Calculated properties

| Compound | Space group | Functional | Remark | Result |
|---|---|---|---|---|
| AlGaAsSb | Pmm2 | DFT (PBEsol) | doubtful: the gap is so narrow that the bands may be crossed or inverted | theoretical electronic band gap 0.11 eV |
| AgCo | P3m1 | DFT (PBEsol) | - | cell volume per atom 13.7 Å^3/atom |